Simulation summary

At the r2SCAN level, Na2YAsO4 (space group P2/m) shows a calculated direct band gap of 2.235 eV.